Calculated properties

| Compound | Space group | System | Method | Remark | Result |
|---|---|---|---|---|---|
| substrate-free Hf₀.₅Zr₀.₅O₂ film 6 cation layers thick, cut parallel to the (1̄11) plane of the monoclinic P21/c crystal | - | Hf and Zr in alternate planes, bare, doped with 1 Mg for Hf and 1 O vacancy per 44 Å² cell, dopants in the middle layers | r2SCAN on r2SCAN+rVV10 geometries | not checked against measurements | solution energy (taking up rock-salt MgO and giving off monoclinic HfO2) 1.974 eV per Mg; magnitude of the change on doping in the vacuum-level step 0.16 eV |
| unsupported 6-cation-layer (111) slab cleaved from ferroelectric o-Hf₀.₅Zr₀.₅O₂ (Pca21) | - | polar axis c, Hf and Zr in alternate planes, with 1 × (OH⁻ added on the positive face and H⁺ added on the negative face), doped with 1 Sr for Hf and 1 O vacancy per 45 Å² cell, dopants in the middle layers | r2SCAN on r2SCAN+rVV10 geometries | not checked against measurements; the doped film is only metastable; includes a rearrangement of a face | solution energy (taking up rock-salt SrO and giving off monoclinic HfO2) 1.019 eV per Sr |
| molybdenite (molybdenum disulfide) | P6₃/mmc, #194 | C_S–C_S center, 2H polytype, at the measured lattice, charge -1, D3h symmetry, local vibrational mode: the 5th highest of 5, mostly of atoms other than the defect's C and C, in a phonon gap | r²SCAN | - | share of the mode's kinetic energy (on a Mo 2.03 Å from the defect's C, the highest in share of 3 such) 0.23; share of the mode's kinetic energy (on a Mo 2.03 Å from the defect's C, the 2nd highest in share of 3 such) 0.23; share of the mode's kinetic energy (on a Mo 2.03 Å from the defect's C, the 3rd highest in share of 3 such) 0.22; share of the mode's kinetic energy (on one of the defect's two C) 0.02; share of the mode's kinetic energy (on the other of the defect's two C) 0.02 |
| zinc-blende ZnSe | F-43m | vacancy of Zn next to a vacancy of Zn, in its lowest form at each charge | HSE | the pair may not be bound; not checked against measurements | transition level above valence band (-2/-3) 1.61 eV; pressure coefficient of the transition level's height above the valence band (-2/-3) -34 meV/GPa; pressure coefficient of the transition level's depth below the conduction band (-2/-3) 107 meV/GPa |